First-principles data

Calculations on aqueous Si-O bond cleavage of SiF<sub>3</sub>-OAl(OH)<sub>3</sub>⁻ (Al silicate cluster model) by OH⁻ (3 extra explicit H2O, [etchant] = 1 M, associative pathway) with ωB97M-V/C-PCM//B3LYP-D4 (remark: this method missed its lab check; continuum solvation is poor at so high a charge; includes the metal's uptake of water; the metal may hold too few waters; forms with a further bridge, which can be much lower, were left out) yield a ΔG for forming the fourth intermediate, an adduct, from the isolated reactants at 25 °C of 7.9 kJ/mol, a free energy of intermediate 5 (adduct) at 25 °C with respect to the separated reactants of -14.7 kJ/mol, a free energy of the sixth transition state (Si-O bond breaking) relative to the isolated reactants at 25 °C of 4.9 kJ/mol and a Gibbs free energy of the product complex relative to the separated reactants at 25 °C of -31.3 kJ/mol.
With HSE06 on r²SCAN geometries, we obtain for an O atom (bonded to 3 In and 1 Zn at 2.00 to 2.28 Å) in amorphous In-Ga-Zn oxide (In:Ga:Zn = 3:1:1) (defect-free, quenched sample 5) (remark: such values missed their lab check; a learned potential made the glass) a C_Q (e²qQ/h) of ¹⁷O of -1.60 MHz.
Calculations on P on Si's site next to a vacancy of Si in α-quartz SiO2 (P3221) (net spin 2 μB at charge +1 and 1 μB at charge 0) with HISS (remark: one vibration describes it poorly; such barriers missed their lab check, and real ones can be far lower) yield a classical electron-capture energy barrier from the crossing of the configuration-coordinate curves, initial charge +1 of 0.80 eV, an activation barrier for capture of an electron at charge +1, Marcus model of 0.36 eV and an E<sub>b</sub> (Marcus), hole capture, q = 0 of 0.02 eV.
With PBEsol on HSE06 geometries, we obtain for the Mo interstitial in 4H-carborundum (4H polytype, charge +1, spin 1/2, about C3v symmetry, nucleus: Si with 4 C at 1.78 to 2.06 Å and 1 Mo at 2.19 Å, 2.19 Å from the atom with the most spin, mean of 3 alike) (remark: the isotropic part lacks core polarization) a ²⁹Si isotropic hf coupling (A<sub>xx</sub> + A<sub>yy</sub> + A<sub>zz</sub>)/3 of 8.60 MHz and an anisotropic part b of the silicon-29 hyperfine interaction (where A∥ = a + 2b) of -1.66 MHz.
With r²SCAN + one-dimensional multiphonon theory with HSE06 coupling, we obtain for In on Al's site in α-Al2O3 (R-3c) (net spin 0 μB at charge 0 and 1 μB at charge -1) (remark: one charge is never the lowest (negative U); from an extrapolated curve; such values missed their lab check badly, and real capture can be far faster) an electron capture cross section by direct multiphonon emission at 300 K for the defect in charge state 0 of 2.3e-15 cm².
With ωB97M-V//ωB97X-D3(BJ), we obtain for the gas-phase ion-pair formation e⁻ + La(NHMe)3 → La(NHMe)2⁺ (rearranged) + NHMe⁻ + e⁻ (remark: not checked against measurements) a thermodynamic threshold energy at 0 K of 7.92 eV.
Calculations on SiH3OC(CH3)(CHC(CH3)(O)) adsorbed on Ni/Si-terminated NiSi(010) (axes b < a < c) with detailed balance with unit sticking on RPBE//rev-vdW-DF2 (remark: the same calculation in rev-vdW-DF2 missed its lab check on binding energies; a lower, chelated state may have been missed) yield a log₁₀ of the desorption rate coefficient in s⁻¹ at 200 °C of 10.2, a log₁₀ of the desorption rate coefficient in s⁻¹ at 300 °C of 12.2 and a log₁₀ of the desorption rate coefficient in s⁻¹ at 400 °C of 13.6.
Calculations on Hf replacing Ga near the interface of an amorphous HfO<sub>2</sub> layer on amorphous InGa<sub>3</sub>Zn<sub>2</sub>O<sub>8</sub> (at a depth of 3.8 Å in amorphous InGa<sub>3</sub>Zn<sub>2</sub>O<sub>8</sub> from interface 1, 5-fold coordinated by O) with DFT-r2SCAN (remark: one site in one model; shallow levels aren't counted) yield a thermodynamically stable charge state for all Fermi levels in the gap of amorphous InGa<sub>3</sub>Zn<sub>2</sub>O<sub>8</sub> of 1 e.
Calculations on an adlayer of Cp on Al/Cu-terminated θ-CuAl2(101) (1.41 nm² of surface per periodic cell) with rev-vdW-DF2 (remark: not checked against measurements; the surface itself rearranges) yield an E<sub>f</sub> per adsorbate at 5.0 nm⁻² (average, referenced to CH<sub>4</sub>(g) and H<sub>2</sub>(g)) of 5.86 eV.
With ωB97M-V//ωB97X-D3(BJ), we obtain for the gas-phase dissociation InBr3(C2H4)⁻ (in loosely held pieces) → InBr2(C2H4)⁻ + Br (remark: not checked against measurements) a dissociation energy at 0 K of 2.20 eV.
Calculations on Hf on Zn's site in Zn4SeS3 (P-43m) (an ordered alloy) with r²SCAN with HSE06 band edges yield a highest stable defect charge state of 2 e and a lowest stable defect charge state of 0.00 e.
Calculations on an ordered monolayer of the phosphonic acid C18H39O3P (R-PO(OH)2 → RPO3* + H2, R = octadecyl) on Co(0001) (clean surface) (coverage 3.17 molecules nm⁻², 1 per surface cell) with BEEF-vdW on rev-vdW-DF2 geometries (remark: this kind of calculation missed its lab check; such changes were mostly too negative) yield a work function change upon coating of -1.25 eV.
Calculations on a Si dangling bond (backed by three Si) with added SH near the interface of SiO2 on Si0.75Ge0.25(001) strained to Si (0.8 Å deep in Si<sub>0.75</sub>Ge<sub>0.25</sub>, measured from interface 2) with HISS (remark: one site in one model; shallow levels aren't counted; a lower structure may be missing; its depth differs with its charge) yield a sole stable charge state within the Si<sub>0.75</sub>Ge<sub>0.25</sub> band gap of 0.00 e.
With DD-PBE0 on HSE06 geometries, we obtain for the complex formed by a Si atom occupying a Hf lattice site and a Ga atom occupying a Hf lattice site in ordered Hf<sub>0.5</sub>Zr<sub>0.5</sub>O<sub>2</sub> (Pc, no. 7) (polar orthorhombic phase, Hf and Zr in alternate (001) planes, charge 0, spin 1/2, about C1 symmetry, nucleus: Hf with 7 O at 2.10 to 2.27 Å, 3.61 Å from the atom with the most spin) (remark: a lower, rearranged state exists) an integrated spin magnetization in the atom's Voronoi volume of 0.000 electrons.
Calculations on vacancy-mediated migration of Hf in Ru<sub>2</sub>Al<sub>3</sub> (I4/mmm, no. 139) (substituting for Al, as a complex with a vacant Al site) with DFT-r2SCAN (remark: not checked against measurements; a lower, disordered structure isn't counted; an upper bound; activation energies built on it missed their lab check) yield a barrier to migration parallel to the (001) plane of 1.51 eV, an upper limit on the migration energy for diffusion in all three dimensions of 3.95 eV and a highest saddle-point energy for solute jumps, relative to the most stable solute–vacancy pair of 1.05 eV.
Calculations on an O atom (bonded to 2 In and 1 Ga; 3.39 Å from the defect) at interstitial H (charge +1; as a hydroxyl; nearest metals Zn at 2.3 Å, Zn at 2.4 Å, Ga at 2.8 Å, Zn at 3.1 Å and Ga at 3.2 Å) in non-crystalline In–Ga–Zn oxide with [In]:[Ga]:[Zn] = 1:1:2 with DFT-r2SCAN (remark: not checked against measurements; a learned potential made the glass; without the cell's charged background, about 0.2 eV higher per unit of positive charge; with the core hole its sign may differ) yield an initial-state O 1s binding energy relative to the average for oxygen in the defect-free film of -0.04 eV and an O 1s binding energy shift in the initial-state approximation, relative to the same atom without the defect of -0.01 eV.